First-principles data

C4H5N3O5 [P-1], -2.4% biaxial strain in the (001) plane
functional: r2SCAN+D4
remark: doubtful
hole mass (harmonic mean over directions): 3.964 m_e

Au3Ag4 [Immm], uniaxial [100] strain of +0.75%
functional: r2SCAN
volume: 17.4 Å³ per atom

RhPt3Pd2 [P4/mmm]
functional: LDA
density of states within about 0.2 eV of the Fermi level: 1.894 states/eV per atom

HfZrNbSb [I4/mmm]
functional: SevenNet-l3i5 (machine-learned potential)
elastic constant C44: 13.42 GPa
Poisson's ratio (Hill average): 0.439
longitudinal speed of sound in a polycrystal: 3.776 km/s
transverse speed of sound in a polycrystal: 1.243 km/s
elastic Debye temperature: 151.5 K